Crystal & Symmetry & Functional & Refractive index at 589 nm (across c) & Refractive index at 589 nm (along c) \\
\hline
rhombohedral Na$_4$Sc$_3$AlS$_8$ & R$\bar{3}$m, #166 & r2SCAN shifted to the HSE06 gap & 2.56 & 2.32 \\